Simulation summary

Ta on the Si site at the coincidence interface between tetragonal MoSi2(110) and Ti-terminated TiN(111) (Γ = 1/0.71 atoms/nm², 4:9 interface supercell, twisted by 0.1°, TiN lattice strained 0.9% and 0.6%) was studied in r²SCAN (remark: not checked against measurements; an idealized interface, with no sites tried inside the TiN; the conductor would break within itself first), where its ΔE_seg (substitutional site in bulk MoSi2 → TiN fracture surface, < 0 if bound) equals 0.86 eV.